First-principles data

compound & method & d(Ir)_min at the bottom of the step [angstrom] & atoms-in-molecules (Bader) charge at the step foot [e] & size of the Hirshfeld local spin moment at the step foot [μ_B] \\
\hline
isolated Bi(ads) at step B (triangular microfacet) of Ir(111) & r²SCAN+rVV10 & 2.85 & 0.58 & 0.00 \\